RuNi, (100) film, t_film ≈ 8 Å, surface ∥ parent {111}_cubic, outermost Ni → Co by LDA (remark: doubtful) -> largest atomic spin magnetic moment 1.190 Bohr magnetons